Computed values

Crystal	System	Method	Remark	Result
reaction Ru(PhEt)(chd)* → Ru(cyclo[C(CHCH3)CHCHCHCHCH])(chd)* + H* on Ru(0001)	PhEt: ethylbenzene, chd: 1,3-cyclohexadiene	r2SCAN+rVV10//rev-vdW-DF2	this method puts whole depositions too far uphill	reaction energy for separately adsorbed reactants and products -2.93 eV
hydroxylated m-ZrO$_2$($\bar{1}$11) with 4.5 × 10¹⁴ bridging OH/cm²	reaction O-H* + Ru(tmm)(CO)3 → O-Ru(CO)3(tmm·H)* (Ru(tmm)(CO)3 = tricarbonyl(trimethylenemethane)ruthenium) at a full inhibitor layer of butanethiol (bound by BuSH + OH* → C4H9S* + H2O; 3.0 per nm²), less one molecule per cell,, 1.33 nm² surface unit cell	HSE06-D3(BJ)//r2SCAN+rVV10	not checked against measurements; other bonds change too	reaction energy before product desorption, relative to the separated reactants -0.20 eV
C$_2$H$_4$(ads) → CH$_2$CH(ads) + H(ads) on the Mo(110) surface	-	r2SCAN+rVV10//rev-vdW-DF2	not checked against measurements	reaction energy for separately adsorbed reactants and products -0.52 eV
Re(0001) bearing 1.0 terrace F per nm²	etch step *ReF + *F → ReF2(g) (the Re is an adatom, and takes F from the terrace), surface unit cell of 1.05 nm²	RPBE//r2SCAN+rVV10	not checked against measurements	surface reaction energy before product desorption -0.22 eV